Calculated properties

We ran HSE06 on r2SCAN geometries on an In atom (bonded to 5 O; 2.92 Å from the defect) at interstitial H (charge +1; as a hydroxyl; nearest metals Ga at 2.4 Å, In at 2.5 Å, In at 2.7 Å, In at 2.9 Å and In at 3.0 Å) in a-InGaZnO₄ (remark: such values missed their lab check, which had only other elements; a learned potential made the glass; the sign means little, as η is near 1) and found that its ¹¹⁵In NMR quadrupolar coupling parameter C_Q is -301 MHz.

We ran DFT-r2SCAN on an In atom (bonded to 6 O at 2.10 to 2.21 Å) in amorphous In-Ga-Zn oxide (In:Ga:Zn = 4:2:3) (defect-free, quenched sample 4) (remark: such values missed their lab check, which had only other elements; a learned potential made the glass) and found that its ¹¹⁵In NMR quadrupolar coupling parameter C_Q is 116 MHz and its η_Q is 0.58.